Simulation summary

hydrogen-terminated silicon (110) with one hydrogen atom on each outermost silicon atom, surface Si atom (bonded to H and 3 Si; level with the surface's top heavy atom; one of 12 alike); r²SCAN+rVV10; bond length Si-H 1.49 Å; shortest bond length Si-Si 2.34 Å; longest bond length Si-Si 2.35 Å
hydroxylated (0001) surface of α-Al₂O₃ with a bridging OH density of 15.3 nm⁻², Si atom (bonded to 2 H and 2 I, and to O of the surface) of intact adsorbed SiH2I2, coverage 0.73 per nm²; r²SCAN+rVV10; bond length Si-H 1.47 Å; shortest bond length Si-I 2.61 Å; longest bond length Si-I 2.75 Å; bond length Si-O (to the surface) 1.76 Å; height above the adsorbate-free surface's top heavy atom 2.0 Å